| Compound | System | Theory | Remark | Result |
|---|---|---|---|---|
| freestanding (112)-oriented tetragonal ZrO2 (P42/nmc) thin film with a thickness of 8 cation layers | indices for (a, b, c) = (3.6, 3.6, 5.2) Å, 2 H2O(ads) per 37 Å² on each side | one-shot HSE06 on r²SCAN+rVV10 orbitals and geometries | the same calculation in r2SCAN+rVV10 missed its lab check; the bare film is only metastable; it may have no barrier to the lower form; only metastable | adsorption energy per H2O relative to the bare film (negative if favorable) -1.660 eV |
| clean GaP(110) | reaction GeH4(g) → GeH3* + H* (dissociative adsorption; GeH3 goes to the Ga atom and H to the P atom) at two bonded surface atoms (bare Ga and bare P), 1.25 nm² cell | rev-vdW-DF2//r²SCAN+rVV10 | r2SCAN+rVV10 missed its lab check on barriers | E(TS) − E(adsorbed reactants) 1.17 eV; saddle-point energy relative to the reactant asymptote 0.82 eV; ΔE‡_rev 0.95 eV; overall barrier Eb (biggest climb from any state to a downstream state in the energy diagram) 1.17 eV |
| SiO2(101) surface (α-cristobalite) bearing 4.9 OH/nm² as single silanols | reaction Ni(CO)4 → Ni(CO)3* + CO (neutral ligand's displacement), lateral cell area of 1.63 nm² | r²SCAN+rVV10 | - | ZPE(TS) − ZPE(adsorbed state) -0.06 eV; zero-point vibrational energy (ZPVE) correction to the TS energy, relative to the separated reactants -0.04 eV; zero-point vibrational contribution to ΔE_ads in the pre-reaction state 0.02 eV; zero-point vibrational energy (ZPVE) correction to the reaction energy between separated reactants and separated products -0.05 eV |
| one hydrogen atom substituting for nickel in the uppermost plane of the nickel-terminated (100) face of delta-Ni2Si | b < a < c, H at the edge of the vacancy, including the vacancy formation energy | r²SCAN+rVV10 on rescaled rev-vdW-DF2 geometries | the same calculation in rev-vdW-DF2 missed its lab check on pure metals | segregation energy ΔE_seg referenced to a like site 4.4 Å beneath the surface (negative values favour this site) -1.59 eV |
| three-step thermal ALD cycle (Ni(iPr-amd)2 / Al(CH3)3 / H2) depositing NiAl on Al-terminated NiAl(100) | doses: 10 Pa for 2 s then 100 Pa for 10 s then 100 Pa for 10 s, with 5 s purges, iPr-amd: N,N'-diisopropylacetamidinate | a mean-field microkinetic model on RPBE//rev-vdW-DF2 (worse than guessing on published processes) | this model missed its lab check; the model has no sink for the precursor's carbon, so any that stays limits growth; no growth of NiAl, with solid C favoured; that may be false, as this functional puts deposition too far uphill; the co-reactant alone keeps depositing its own metal | net Al loading per cycle at T = 300 °C 0.00 atoms/nm²; net Ni loading per cycle at T = 300 °C 0.00 atoms/nm² |
| reaction Ru(acac)2(CO)2* + H* → Ru(acac)(CO)2* + Hacac* on Ru(10-11) | Hacac: acetylacetone (enol), acac: acetylacetonate | RPBE//rev-vdW-DF2 | the path may rise further; the barrier may be far too high, as the path may not begin at the reactant's lowest pose; only an estimate, as no saddle converged | activation barrier from reactants adsorbed at infinite separation 1.54 eV |
| m-phase ZrO2 (P21/c) containing zinc at 6.25% and molybdenum at 6.25% of all cations | fully relaxed, single Zr28Zn2Mo2O64 SQS | r²SCAN+rVV10 | - | crystal density 5.845 g/cm^3; effective polar phonon frequency 333 cm-1 |
| H/Si(001)-(2×1) (fully covered apart from the reacting sites) | band of the wag of GeH2 bonded to two Ge (mixed with the bend of SiH bonded to Ge and two Si; one mode per cell) at the reacting site after the step Ge2H6(g) → Ge2H5* + H* (at the two atoms of one dimer (bare Si and bare Ge)), A_cell = 2.4 nm² | rev-vdW-DF2 | the product may have lower forms | vibrational frequency in the harmonic approximation 579 cm-1 |